Calculated properties

With ωB97M-V/SMD//B3LYP-D4, we obtain for the second transition state in the aqueous cleavage of the Si-O bond of Si(OH)2-O in the ring Si(OH)2O(SiH2O)4 (a cluster model of SiO2) by acid hydrolysis with H3O⁺ (3 further explicit waters, etchant at 1 mol/L, associative path; at this point: H transfer) a Si-O Wiberg bond order (bond to the leaving group) of 0.45, a central Si atomic charge (IAO) of 1.88 e and an IAO charge q(O) of the leaving atom of -0.89 e.
Calculations on the second intermediate in the aqueous cleavage of the Si-O bond of Si(NH2)(OH)2-OSiH3 (a cluster model of silicon oxynitride) by HF (3 further explicit waters, etchant at 1 mol/L, associative path; at this point: adduct) with ωB97M-V/SMD//B3LYP-D4 yield a Si-O Wiberg bond order (bond to the leaving group) of 0.57, a central Si atomic charge (IAO) of 1.85 e, an IAO charge q(O) of the leaving atom of -1.04 e and a Wiberg bond index of the newly formed Si–F bond of 0.50.
With ωB97M-V/SMD//B3LYP-D4, we obtain for the fourth transition state in the aqueous cleavage of the Si-O bond of SiF3-OSi(OH)3 (a cluster model of SiO2) by HF with acetic acid (3 further explicit waters, etchant at 1 mol/L, its parts already together, associative path; at this point: Si-O breaks) a Si-O Wiberg bond order (bond to the leaving group) of 0.03, a central Si atomic charge (IAO) of 2.07 e and an IAO charge q(O) of the leaving atom of -0.92 e.
Calculations on the intermediate in the aqueous cleavage of the Si-O bond of Si(CH3)(OH)2-OSiH3 (a cluster model of a low-k organosilicate) by NH2O⁻ (3 further explicit waters, etchant at 1 mol/L, associative path; at this point: adduct) with ωB97M-V/SMD//B3LYP-D4 yield a Si-O Wiberg bond order (bond to the leaving group) of 0.54, a central Si atomic charge (IAO) of 1.77 e and an IAO charge q(O) of the leaving atom of -1.05 e.
With ωB97M-V/SMD//B3LYP-D4, we obtain for the first transition state in the aqueous cleavage of the Si-O bond of SiF3-OGe(OH)3 (a cluster model of SiGe's oxide) by water (3 further explicit waters, in pure water, associative path; at this point: Si-O forms) a Si-O Wiberg bond order (bond to the leaving group) of 0.78, a central Si atomic charge (IAO) of 2.07 e, an IAO charge q(O) of the leaving atom of -0.99 e and a Wiberg bond index (WBI) for the incipient Si–O bond of 0.22.
Calculations on the first transition state in the aqueous cleavage of the Si-O bond of Si(NHSiH3)(OSiH3)(OH)-OSiH3 (a cluster model of silicon oxynitride) by OH⁻ (3 further explicit waters, etchant at 1 mol/L, associative path; at this point: Si-O forms and H transfer) with ωB97M-V/SMD//B3LYP-D4 yield a Si-O Wiberg bond order (bond to the leaving group) of 0.65, a central Si atomic charge (IAO) of 1.85 e, an IAO charge q(O) of the leaving atom of -1.02 e and a Wiberg bond index (WBI) for the incipient Si–O bond of 0.15.
Calculations on the first intermediate in the aqueous cleavage of the Si-O bond of Si(OH)2-O in the ring Si(OH)2O(Si(OH)2O) (a cluster model of strained SiO2) by water (3 further explicit waters, in pure water, associative path; at this point: adduct) with ωB97M-V/SMD//B3LYP-D4 yield a Si-O Wiberg bond order (bond to the leaving group) of 0.64, a central Si atomic charge (IAO) of 1.88 e and an IAO charge q(O) of the leaving atom of -1.06 e.
Calculations on the fourth intermediate in the aqueous cleavage of the Si-O bond of Si(NH2)2(OH)-OSiH3 (a cluster model of silicon oxynitride) by H3PO4 (3 further explicit waters, etchant at 1 mol/L, associative path; at this point: adduct) with ωB97M-V/SMD//B3LYP-D4 yield a Si-O Wiberg bond order (bond to the leaving group) of 0.42, a central Si atomic charge (IAO) of 1.78 e and an IAO charge q(O) of the leaving atom of -0.85 e.